{"compound": "RbNaCdSnS4", "space_group": "No. 82", "method": "PET-OMAD-S (machine-learned potential)", "softest optical mode frequency at q = 0 (negative if unstable) [1/cm]": 52.50}